Computed values

Calculations on monoclinic C₁₂H₁₂N₂OS (space group P2₁) with r²SCAN+rVV10 shifted to the HSE06 gap yield an optical absorption edge at 1 μm⁻¹ (direct transitions only) of 4.03 eV, a computed E_onset − Eg of 0.00 eV, an optical absorption edge at 10 μm⁻¹ (direct transitions only) of 4.12 eV, a direct optical absorption coefficient α at λ = 589 nm of 0.00 per μm and a η_max of an ideal 0.5 μm thick solar cell (direct transitions only) of 0.0 %.

Calculations on triclinic C₉H₈N₂O (space group P1̄) with r²SCAN+rVV10 shifted to the HSE06 gap yield an optical absorption edge at 1 μm⁻¹ (direct transitions only) of 3.40 eV, a computed E_onset − Eg of 0.07 eV, an optical absorption edge at 10 μm⁻¹ (direct transitions only) of 3.49 eV, a direct optical absorption coefficient α at λ = 589 nm of 0.00 per μm and a η_max of an ideal 0.5 μm thick solar cell (direct transitions only) of 1.7 %.

Calculations on Na2BaPbCl6 (space group R3) with r²SCAN+rVV10 shifted to the HSE06 gap yield an optical absorption edge at 1 μm⁻¹ (direct transitions only) of 5.23 eV, a computed E_onset − Eg of 0.04 eV, an optical absorption edge at 10 μm⁻¹ (direct transitions only) of 5.55 eV, a direct optical absorption coefficient α at λ = 589 nm of 0.00 per μm and a η_max of an ideal 0.5 μm thick solar cell (direct transitions only) of 0.0 %.

With r²SCAN+U+rVV10 shifted to the HSE06 gap, we obtain for triclinic BeCrSnF₆ (space group P1) an optical absorption edge at 1 μm⁻¹ (direct transitions only) of 4.12 eV, a computed E_onset − Eg of 0.17 eV, an optical absorption edge at 10 μm⁻¹ (direct transitions only) of 6.35 eV, a direct optical absorption coefficient α at λ = 589 nm of 0.00 per μm and a η_max of an ideal 0.5 μm thick solar cell (direct transitions only) of 0.0 %.

Calculations on Rb2(PF6)F2 (space group C2/m) with r²SCAN shifted to the HSE06 gap yield an optical absorption edge at 1 μm⁻¹ (direct transitions only) of 4.58 eV, a computed E_onset − Eg of 0.24 eV, an optical absorption edge at 10 μm⁻¹ (direct transitions only) of 5.16 eV, a direct optical absorption coefficient α at λ = 589 nm of 0.00 per μm and a η_max of an ideal 0.5 μm thick solar cell (direct transitions only) of 0.0 %.

With r²SCAN shifted to the HSE06 gap, we obtain for beta-Y₂NCl₃ an optical absorption edge at 1 μm⁻¹ (direct transitions only) of 3.79 eV, a computed E_onset − Eg of 0.69 eV, an optical absorption edge at 10 μm⁻¹ (direct transitions only) of 4.56 eV, a direct optical absorption coefficient α at λ = 589 nm of 0.00 per μm and a η_max of an ideal 0.5 μm thick solar cell (direct transitions only) of 0.2 %.

Calculations on tetragonal cesium tetrachloroplatinate (space group P4/mmm) with r²SCAN+rVV10 shifted to the HSE06 gap yield an optical absorption edge at 1 μm⁻¹ (direct transitions only) of 5.33 eV, a computed E_onset − Eg of 1.72 eV, an optical absorption edge at 10 μm⁻¹ (direct transitions only) of 5.65 eV, a direct optical absorption coefficient α at λ = 589 nm of 0.00 per μm and a η_max of an ideal 0.5 μm thick solar cell (direct transitions only) of 0.0 %.

Calculations on monoclinic K₃Ca₂RuO₆ (space group C2/m) with r²SCAN shifted to the HSE06 gap yield an optical absorption edge at 1 μm⁻¹ (direct transitions only) of 3.18 eV, a computed E_onset − Eg of 0.09 eV, an optical absorption edge at 10 μm⁻¹ (direct transitions only) of 3.26 eV, a direct optical absorption coefficient α at λ = 589 nm of 0.00 per μm and a η_max of an ideal 0.5 μm thick solar cell (direct transitions only) of 1.9 %.

With r²SCAN+rVV10 shifted to the HSE06 gap, we obtain for triclinic MgC₂₀N₂F₂₈ (space group P1̄) an optical absorption edge at 1 μm⁻¹ (direct transitions only) of 5.32 eV, a computed E_onset − Eg of 0.26 eV, an optical absorption edge at 10 μm⁻¹ (direct transitions only) of 5.56 eV, a direct optical absorption coefficient α at λ = 589 nm of 0.00 per μm and a η_max of an ideal 0.5 μm thick solar cell (direct transitions only) of 0.0 %.

Calculations on hexagonal Ga2S3 (space group P61) with r²SCAN shifted to the HSE06 gap yield an optical absorption edge at 1 μm⁻¹ (direct transitions only) of 3.16 eV, a computed E_onset − Eg of 0.23 eV, an optical absorption edge at 10 μm⁻¹ (direct transitions only) of 4.10 eV, a direct optical absorption coefficient α at λ = 589 nm of 0.00 per μm and a η_max of an ideal 0.5 μm thick solar cell (direct transitions only) of 3.6 %.

With r²SCAN+rVV10 shifted to the HSE06 gap, we obtain for BaThBr6 (space group Pmma) an optical absorption edge at 1 μm⁻¹ (direct transitions only) of 4.23 eV, a computed E_onset − Eg of 0.23 eV, an optical absorption edge at 10 μm⁻¹ (direct transitions only) of 4.36 eV, a direct optical absorption coefficient α at λ = 589 nm of 0.00 per μm and a η_max of an ideal 0.5 μm thick solar cell (direct transitions only) of 0.0 %.

Calculations on monoclinic PrNb₃O₉ (space group P2₁/c) with r²SCAN shifted to the HSE06 gap (remark: 4f levels left out) yield an optical absorption edge at 1 μm⁻¹ (direct transitions only) of 4.65 eV, a computed E_onset − Eg of 0.18 eV, an optical absorption edge at 10 μm⁻¹ (direct transitions only) of 4.84 eV, a direct optical absorption coefficient α at λ = 589 nm of 0.00 per μm and a η_max of an ideal 0.5 μm thick solar cell (direct transitions only) of 0.0 %.

With r²SCAN shifted to the HSE06 gap, we obtain for orthorhombic CaGeN₂ (space group Pna2₁) an optical absorption edge at 1 μm⁻¹ (direct transitions only) of 4.28 eV, a computed E_onset − Eg of 0.04 eV, an optical absorption edge at 10 μm⁻¹ (direct transitions only) of 5.05 eV, a direct optical absorption coefficient α at λ = 589 nm of 0.00 per μm and a η_max of an ideal 0.5 μm thick solar cell (direct transitions only) of 0.0 %.

Calculations on monoclinic KCO₂N₃ (space group P2₁/c) with r²SCAN shifted to the HSE06 gap yield an optical absorption edge at 1 μm⁻¹ (direct transitions only) of 4.79 eV, a computed E_onset − Eg of 0.07 eV, an optical absorption edge at 10 μm⁻¹ (direct transitions only) of 4.85 eV, a direct optical absorption coefficient α at λ = 589 nm of 0.00 per μm and a η_max of an ideal 0.5 μm thick solar cell (direct transitions only) of 0.0 %.

With r²SCAN+rVV10 shifted to the HSE06 gap, we obtain for CsRbCdBr4 (space group Ama2) an optical absorption edge at 1 μm⁻¹ (direct transitions only) of 4.75 eV, a computed E_onset − Eg of 0.01 eV, an optical absorption edge at 10 μm⁻¹ (direct transitions only) of 5.16 eV, a direct optical absorption coefficient α at λ = 589 nm of 0.00 per μm and a η_max of an ideal 0.5 μm thick solar cell (direct transitions only) of 0.0 %.

Calculations on ScTaO4 (space group Pnc2) with r²SCAN shifted to the HSE06 gap yield an optical absorption edge at 1 μm⁻¹ (direct transitions only) of 5.44 eV, a computed E_onset − Eg of 0.17 eV, an optical absorption edge at 10 μm⁻¹ (direct transitions only) of 5.83 eV, a direct optical absorption coefficient α at λ = 589 nm of 0.00 per μm and a η_max of an ideal 0.5 μm thick solar cell (direct transitions only) of 0.0 %.

Calculations on orthorhombic magnesium formate dihydrate (space group Pbca) with r²SCAN+rVV10 shifted to the HSE06 gap yield an optical absorption edge at 1 μm⁻¹ (direct transitions only) of 7.17 eV, a computed E_onset − Eg of 0.24 eV, an optical absorption edge at 10 μm⁻¹ (direct transitions only) of 7.54 eV, a direct optical absorption coefficient α at λ = 589 nm of 0.00 per μm and a η_max of an ideal 0.5 μm thick solar cell (direct transitions only) of 0.0 %.

With r²SCAN shifted to the HSE06 gap, we obtain for Ba4Nb2TeO12 (space group R3m) an optical absorption edge at 1 μm⁻¹ (direct transitions only) of 4.60 eV, a computed E_onset − Eg of 0.16 eV, an optical absorption edge at 10 μm⁻¹ (direct transitions only) of 5.23 eV, a direct optical absorption coefficient α at λ = 589 nm of 0.00 per μm and a η_max of an ideal 0.5 μm thick solar cell (direct transitions only) of 0.0 %.

With r²SCAN shifted to the HSE06 gap, we obtain for K7SrGd2B15O30 (space group R32) an optical absorption edge at 1 μm⁻¹ (direct transitions only) of 6.90 eV, a computed E_onset − Eg of 0.80 eV, an optical absorption edge at 10 μm⁻¹ (direct transitions only) of 7.72 eV, a direct optical absorption coefficient α at λ = 589 nm of 0.00 per μm and a η_max of an ideal 0.5 μm thick solar cell (direct transitions only) of 0.0 %.

With r²SCAN+rVV10 shifted to the HSE06 gap, we obtain for triclinic C₁₇H₁₆N₂O₄S (space group P1̄) an optical absorption edge at 1 μm⁻¹ (direct transitions only) of 2.82 eV, a computed E_onset − Eg of 0.04 eV, an optical absorption edge at 10 μm⁻¹ (direct transitions only) of 2.87 eV, a direct optical absorption coefficient α at λ = 589 nm of 0.00 per μm and a η_max of an ideal 0.5 μm thick solar cell (direct transitions only) of 5.6 %.

With r²SCAN+rVV10 shifted to the HSE06 gap, we obtain for thiogallate-type cadmium aluminum selenide an optical absorption edge at 1 μm⁻¹ (direct transitions only) of 3.17 eV, a computed E_onset − Eg of 0.04 eV, an optical absorption edge at 10 μm⁻¹ (direct transitions only) of 4.06 eV, a direct optical absorption coefficient α at λ = 589 nm of 0.00 per μm and a η_max of an ideal 0.5 μm thick solar cell (direct transitions only) of 2.9 %.

Calculations on C12H8O10P2W2 (space group P-1) with r²SCAN+rVV10 shifted to the HSE06 gap yield an optical absorption edge at 1 μm⁻¹ (direct transitions only) of 3.63 eV, a computed E_onset − Eg of 0.07 eV, an optical absorption edge at 10 μm⁻¹ (direct transitions only) of 3.66 eV, a direct optical absorption coefficient α at λ = 589 nm of 0.00 per μm and a η_max of an ideal 0.5 μm thick solar cell (direct transitions only) of 0.8 %.

Calculations on Rb3Y(BO3)2 (space group P-3m1) with r²SCAN shifted to the HSE06 gap yield an optical absorption edge at 1 μm⁻¹ (direct transitions only) of 5.48 eV, a computed E_onset − Eg of 1.12 eV, an optical absorption edge at 10 μm⁻¹ (direct transitions only) of 7.08 eV, a direct optical absorption coefficient α at λ = 589 nm of 0.00 per μm and a η_max of an ideal 0.5 μm thick solar cell (direct transitions only) of 0.0 %.

With r²SCAN+rVV10 shifted to the HSE06 gap, we obtain for C6H12ClNO3 (space group P21) an optical absorption edge at 1 μm⁻¹ (direct transitions only) of 6.34 eV, a computed E_onset − Eg of 0.14 eV, an optical absorption edge at 10 μm⁻¹ (direct transitions only) of 6.75 eV, a direct optical absorption coefficient α at λ = 589 nm of 0.00 per μm and a η_max of an ideal 0.5 μm thick solar cell (direct transitions only) of 0.0 %.